When the V_C–P_Si pair in 3C-carborundum in No. 216 (3C polytype, charge 0, spin 1/2, about Cs symmetry, nucleus: Si with 3 C at 1.87 to 1.89 Å, with the most spin) is calculated with r²SCAN on HSE06 geometries, the net spin on the atom (in its Voronoi cell) is 0.297 electrons.